First-principles data

According to DFT-r2SCAN, monoclinic ordered SrPt3Ge0.5Si0.5 (C2/m, No. 12) has a dip position in the reflection spectrum of 440 nm and a R_min at the reflectivity dip of 51 %.
According to DFT-r2SCAN, cubic Sc7In (Fm-3m, No. 225) has a modulus of elasticity in shear of 34.1 GPa, a modulus of elasticity of 85.6 GPa, a negative ratio of transverse to axial strain of 0.25, a crystallographic density D_x of 3.68 g/cm³, a hydrostatic bulk modulus of 57.9 GPa and a universal elastic anisotropy index of 1.6.
According to r2SCAN+rVV10, rhombohedral Tl4TmY3S8 (R-3m, No. 166) has an E_f of -1.74 eV/atom.
At the r2SCAN+rVV10 level, IrIBr6 (C2/m) shows an unscreened Drude plasma energy of 1.75 eV, a smallest eigenvalue of the unscreened plasma frequency tensor of 1.05 eV, a first (lowest) plasmon energy of 1.32 eV, an above-plasmon transparency window width of 0.00 eV, a solar absorptance of an opaque sample of 76 % and a VLT (10 nm film) of 71 %.
At the DFT-r2SCAN level, orthorhombic LaMg5Pd2 (Immm, No. 71) shows a L* of 87, an a* (CIELAB colour) of -1, a color parameter b* of 7 and a colour coordinate C* (CIELAB) of 7.
At the DFT-r2SCAN level, orthorhombic MgCoGa (Imma, No. 74) shows a magnetic moment per atom of 0.46 Bohr magnetons per atom.
According to DFT-r2SCAN, cubic ScPtCu4 (F-43m, No. 216) has a Re(ε) at 633 nm of 3.0 and an ε_2 at 633 nm of 15.
According to r2SCAN+U, monoclinic Sr2FeNpO6 (P2_1/c, No. 14) has a bulk modulus divided by modulus of rigidity of 2.48, a longitudinal wave speed c_L of 5.25 km s⁻¹, a v_t of 2.69 km s⁻¹, a v_m of 3.01 km s⁻¹, a Debye temperature T_D of 374 K and a minimum lattice thermal conductivity of 1.0 W/mK.